Calculated properties

SevenNet-l3i5 (machine-learned potential) run on Ni5AlSeS in #63 (remark: doubtful: it includes the strain energy of another functional's geometry) finished: energy of mixing from Ni5AlSe2 and Ni5AlS2 in the I4/mmm structure = 1.495 meV/atom